Simulation summary

Q: What does r2SCAN on HSE06 geometries give for zinc at an interstitial site in elemental silicon (charge +1, spin 1/2, about Td symmetry, nucleus: Si with 4 Si at 2.35 to 2.36 Å, 4.83 Å from the atom with the most spin, mean of 4 alike) (remark: probably depends on the cell's size; the isotropic part lacks core polarization)?
A: The isotropic part of the ²⁹Si hyperfine tensor is -65.9 MHz and the ²⁹Si anisotropic hyperfine parameter b (with A∥ = a + 2b) is -4.96 MHz.

Q: What does r2SCAN on HSE06 geometries give for P on Si's site next to a vacancy of C in 4H-SiC (P63mc) (4H polytype, charge 0, spin 1/2, on the quasi-cubic site of C and the quasi-cubic site of Si, about Cs symmetry, nucleus: Si with 3 C at 1.89 Å, with the most spin) (remark: the isotropic part lacks core polarization)?
A: The isotropic part of the ²⁹Si hyperfine tensor is -479 MHz and the ²⁹Si anisotropic hyperfine parameter b (with A∥ = a + 2b) is -49.1 MHz.

Task: estimate the DD-PBE0 on HSE06 geometries result for carbon at the nitrogen position next to boron at the silicon position in beta-trisilicon tetranitride (charge -1, spin 1/2, on the N site with 3 Si at a mean 1.73 Å, about Cs symmetry, nucleus: Si with 4 N at 1.71 to 1.75 Å, 4.1 Å from the atom with the most spin, mean of 2 alike) (remark: the isotropic part lacks core polarization).
Answer: isotropic part of the ²⁹Si hyperfine tensor -2.56 MHz and ²⁹Si anisotropic hyperfine parameter b (with A∥ = a + 2b) -0.45 MHz